Simulation summary

* alpha-cristobalite SiO2 (101) surface carrying 4.9 × 10¹⁴ single silanols/cm², band of the Hf-O stretch of OH bonded to Hf (mixed with the bend of OH bonded to Hf; the lower in wavenumber of 2 such; 2 modes per cell) at the reacting site before the step Hf-O-H* + ZrCl4 → Hf-O-ZrCl3* + HCl (earlier: HfCl4 binds at O-H and loses Cl as HCl, then H2O replaces the grafted group's Cl with OH, releasing HCl (three times)), lateral cell size 1.6 nm²: r2SCAN+rVV10 mean length of the stretching bonds 2.016 Å, Cartesian force constant between the bond's two atoms (along the bond) 15.1 eV/Å², share of the named motion in the band 61 %
* (0001) surface of β-Si3N4 bearing 6.0 NH2 and 6.0 NH per square nanometer, band of the N-H stretch of weakly hydrogen-bonded NH bonded to two Si (one mode per cell) at the reacting site after the step Ru(chd)(CO)3 → Ru(chd)(CO)2* + CO (chd = 1,3-cyclohexadiene), lateral cell size 1.5 nm²: r2SCAN+rVV10 (remark: the product may have lower forms) mean length of the stretching bonds 1.017 Å, Cartesian force constant between the bond's two atoms (along the bond) 39.6 eV/Å², hydrogen-bond length from H to N 2.38 Å